DFT results

compound  system  theory  remark  result
CH2CHCH2 loss from Ir(CH2CHCH2)(CO)3* to give Ir(CO)3* and CH2CHCH2* on Ir(111) with a pre-existing adlayer of 3.1 CH2CHCH2 per nm²  slab area 1.61 × 10⁻¹⁴ cm² per cell  harmonic transition-state theory on rev-vdW-DF2  this method missed its lab check on clean surfaces' barriers; a bond is so stretched that an adsorbate may be little more than its pieces; a ligand is bound by another atom than usual; the barrier may be far too high, as the path may not begin at the reactant's lowest pose; may be too fast, as any rise to the separated fragments isn't counted  log10 k_fwd (s⁻¹) at 200 °C 5.8; log10 k_fwd (s⁻¹) at 300 °C 7.2; log10 k_fwd (s⁻¹) at 400 °C 8.2
elementary step SiH4* → SiH3* + H* on Cl-covered Ru(0001) with 6.9 preadsorbed Cl atoms per nm²  slab area 1.02 × 10⁻¹⁴ cm² per cell  harmonic transition-state theory on optB88-vdW//rev-vdW-DF2  the same calculation in rev-vdW-DF2 missed its lab check on clean surfaces' barriers; it may split as it lands  log10 k_fwd (s⁻¹) at 200 °C 10.8; log10 k_fwd (s⁻¹) at 300 °C 11.2; log10 k_fwd (s⁻¹) at 400 °C 11.4
decomposition of adsorbed HCOOH to adsorbed HCO and adsorbed OH on Rh(211) with 5.6 preadsorbed Cl atoms per nm²  slab area 1.07 × 10⁻¹⁴ cm² per cell  harmonic transition-state theory on optB88-vdW//rev-vdW-DF2  the same calculation in rev-vdW-DF2 missed its lab check on clean surfaces' barriers; the barrier may be too high, as the path starts above the reactants' lowest state; the layer rearranges into a higher form than its reference, and a lower one may exist  log10 k_fwd (s⁻¹) at 200 °C 1.6; log10 k_fwd (s⁻¹) at 300 °C 3.4; log10 k_fwd (s⁻¹) at 400 °C 4.7; log₁₀(k_−1/s⁻¹), reverse step, per site with θ = 1 for each reacting adsorbate, T = 300 °C 6.7; log₁₀ of the reaction probability per gas-surface collision at 300 °C, without blocking by the layer -7.8
cyclo[CH2CH2CH2CH2CH2CH2CHCH]* → cyclo[CH2CH2CH2CHCH2CH2CHCH]* + H* step on η2-CuAl(001) (Al/Cu termination, axes b < c < a)  -  harmonic transition-state theory on r2SCAN+rVV10//rev-vdW-DF2  the same calculation in rev-vdW-DF2 missed its lab check on barriers  log10 k_fwd (s⁻¹) at 200 °C -7.8; log10 k_fwd (s⁻¹) at 300 °C -4.0; log10 k_fwd (s⁻¹) at 400 °C -1.2; log₁₀(k_−1/s⁻¹), reverse step, per site with θ = 1 for each reacting adsorbate, T = 300 °C 0.4; log10 of the reactive uptake coefficient per gas-surface collision at T = 300 °C -10.4
cleavage of SiHCl3* into SiHCl2* + Cl* on a tetragonal MoSi2(112) slab terminated by Si and pre-covered by 4.0 PF3 per nm²  slab area 1.24 × 10⁻¹⁴ cm² per cell  harmonic transition-state theory on r2SCAN+rVV10//rev-vdW-DF2  the same calculation in rev-vdW-DF2 missed its lab check on clean surfaces' barriers; an adsorbed state may be short-lived; the layer has a lower arrangement that the search missed; the search may have missed a lower arrangement of the layer; only an estimate, as no saddle converged  log10 k_fwd (s⁻¹) at 200 °C 4.0; log10 k_fwd (s⁻¹) at 300 °C 5.3; log10 k_fwd (s⁻¹) at 400 °C 6.2
the reaction CoH(PF3)4* → Co(PF3)4* + H* on Si-terminated CoSi2(111) precovered with 8.1 H per nm²  1.49 nm² cell  harmonic transition-state theory on optB88-vdW//rev-vdW-DF2  the same calculation in rev-vdW-DF2 missed its lab check on clean surfaces' barriers; the layer has a lower arrangement that the search missed; may be too fast, as any rise to the separated fragments isn't counted  log10 k_fwd (s⁻¹) at 200 °C 11.1; log10 k_fwd (s⁻¹) at 300 °C 11.5; log10 k_fwd (s⁻¹) at 400 °C 11.7; log₁₀ of the reaction probability per gas-surface collision at 300 °C, without blocking by the layer 0.0
*CH3C(CH3)NCCH3 → *CH3C(CH3)N + *CH3C on the Al-terminated (100) facet of NiAl  -  harmonic transition-state theory on RPBE//rev-vdW-DF2  a structure isn't fully relaxed  log10 k_fwd (s⁻¹) at 200 °C 8.2; log10 k_fwd (s⁻¹) at 300 °C 9.3; log10 k_fwd (s⁻¹) at 400 °C 10.1; log₁₀(k_−1/s⁻¹), reverse step, per site with θ = 1 for each reacting adsorbate, T = 300 °C -5.8
the reaction HCOOH* → HCO* + OH* on Mo(321) precovered with 1.8 acac per nm²  1.67 nm² cell, acac: acetylacetonate  harmonic transition-state theory on rev-vdW-DF2  this method missed its lab check on clean surfaces' barriers; the layer has a lower arrangement that the search missed  log10 k_fwd (s⁻¹) at 200 °C 10.4; log10 k_fwd (s⁻¹) at 300 °C 10.9; log10 k_fwd (s⁻¹) at 400 °C 11.1; log₁₀(k_−1/s⁻¹), reverse step, per site with θ = 1 for each reacting adsorbate, T = 300 °C -5.8
the reaction CH3CH(CH3)NCHCHNC(CH3)CH3* → CH3C(CH3)NCHCH* + CH3CH(CH3)N* on Al-terminated Ni2Al3(10-11)  -  harmonic transition-state theory on RPBE//rev-vdW-DF2  -  log10 k_fwd (s⁻¹) at 200 °C 1.8; log10 k_fwd (s⁻¹) at 300 °C 3.8; log10 k_fwd (s⁻¹) at 400 °C 5.2; log₁₀(k_−1/s⁻¹), reverse step, per site with θ = 1 for each reacting adsorbate, T = 300 °C -2.2
reaction Cu(CF3C(O)CC(CF3)O)(cod)* → Cu(cod)* + CF3C(O)CC(CF3)O* on Al-terminated θ-CuAl2(001)  cod: 1,5-cyclooctadiene  harmonic transition-state theory on optB88-vdW//rev-vdW-DF2  the same calculation in rev-vdW-DF2 missed its lab check on barriers  log10 k_fwd (s⁻¹) at 200 °C 11.1; log10 k_fwd (s⁻¹) at 300 °C 11.4; log₁₀(k_−1/s⁻¹), reverse step, per site with θ = 1 for each reacting adsorbate, T = 300 °C 5.4
reaction CoCp(CO)2* → Co(cyclo[CCHCHCHCH])(CO)2* + H* on Co/Si-terminated CoSi(100) precovered with 5.1 CH3 per nm²  slab area 1.56 × 10⁻¹⁴ cm² per cell  harmonic transition-state theory on r2SCAN+rVV10//rev-vdW-DF2  the same calculation in rev-vdW-DF2 missed its lab check on clean surfaces' barriers; the slab's lower magnetic state isn't used; may be too fast, as any rise to the separated fragments isn't counted  log10 k_fwd (s⁻¹) at 200 °C 12.0; log10 k_fwd (s⁻¹) at 300 °C 12.1; log10 k_fwd (s⁻¹) at 400 °C 12.2; log₁₀ of the reaction probability per gas-surface collision at 300 °C, without blocking by the layer 0.0
PtF2* + H* → PtF* + HF* step on the (111) surface of Pt  -  harmonic transition-state theory on rev-vdW-DF2  this method missed its lab check on barriers; the path may rise further; only an estimate, as no saddle converged  log10 of the forward reaction rate per site in s⁻¹ at unit coverages and 200 °C 11.0; log10 of the forward reaction rate per site in s⁻¹ at unit coverages and 300 °C 11.4; log10 of the forward reaction rate per site in s⁻¹ at unit coverages and 400 °C 11.7; log₁₀(k_−1/s⁻¹), reverse step, per site with θ = 1 for each reacting adsorbate, T = 300 °C 4.7
the reaction RuH2(PF3)4* → RuH2(PF3)3* + PF3* on Al/Ru-terminated RuAl(110)  -  harmonic transition-state theory on optB88-vdW//rev-vdW-DF2  the same calculation in rev-vdW-DF2 missed its lab check on barriers; a pose with a barely broken bond is lower; only an estimate, as no saddle converged  log10 k_fwd (s⁻¹) at 200 °C 9.2; log10 k_fwd (s⁻¹) at 300 °C 9.8; log10 k_fwd (s⁻¹) at 400 °C 10.2